DFT results

Calculations on ScInN2 [P3m1] with MACE-MPA-0+D3(BJ) (machine-learned potential) yield an elastic constant C44 of 42.30 GPa, a Poisson's ratio (Hill average) of 0.337, a longitudinal speed of sound in a polycrystal of 5.751 km/s, a transverse speed of sound in a polycrystal of 2.855 km/s and an elastic Debye temperature of 388.3 K.
With PBEsol, we obtain for rhombohedral GaInO3 [R-3] an elastic constant C44 of 67.83 GPa, a Poisson's ratio (Hill average) of 0.326, a longitudinal speed of sound in a polycrystal of 6.462 km/s, a transverse speed of sound in a polycrystal of 3.286 km/s and an elastic Debye temperature of 490.5 K.
With MACE-MPA-0 (machine-learned potential), we obtain for rhombohedral ordered ZnS0.4Se0.4Te0.2 [R3m] an elastic constant C44 of 20.06 GPa.
Calculations on tetragonal TiHfCN [P4/mmm] with PET-OMat-S (machine-learned potential) yield an elastic constant C44 of 162.4 GPa.
Calculations on In3Ga2P2As3 [R3m] with PET-OMat-S (machine-learned potential) yield an elastic constant C44 of 26.83 GPa, a Poisson's ratio (Hill average) of 0.271, a Vickers hardness (empirical estimate) of 4.477 GPa, a longitudinal speed of sound in a polycrystal of 4.383 km/s, a transverse speed of sound in a polycrystal of 2.458 km/s and an elastic Debye temperature of 274.6 K.
With SevenNet-l3i5 (machine-learned potential), we obtain for NiCuAl3 [P3m1] an elastic constant C44 of 40.79 GPa.
With PET-OMat-S+D3(BJ) (machine-learned potential), we obtain for Sc2InAl3N6 [P31m] an elastic constant C44 of 58.74 GPa.
Calculations on tetragonal Hf3CN2 [I4/mmm] with PET-OMAD-S (machine-learned potential) yield an elastic constant C44 of 134.6 GPa, a Poisson's ratio (Hill average) of 0.228, a longitudinal speed of sound in a polycrystal of 5.894 km/s, a transverse speed of sound in a polycrystal of 3.499 km/s and an elastic Debye temperature of 508.9 K.